First-principles data

crystal, case, functional, mean length of the bonds involved in the stretch [angstrom], longitudinal Cartesian force constant between the bonded atoms [eV/Å²]
α-cristobalite SiO2(101) with 4.9 single silanols per nm², "band of the symmetric Si-C stretch of CH3 bonded to Si (mixed with the symmetric Si-O stretch of O bonded to two Si; one mode per cell) at the reacting site before the step O-SiMe3* + GaMe3 → O-GaMe2* + SiMe4 (earlier: SiMe3(NMe2) binds at O-H and loses NMe2 as HNMe2), 1.6 nm² cell", r2SCAN+rVV10, 1.860, 15.3